Simulation summary

compound & symmetry & method & bulk modulus [GPa] \\
\hline
MgSeO$_{4}$ & I$\bar{4}$ & LDA & 11 \\
YAgOSe & R$\bar{3}$m & PBEsol & 100 \\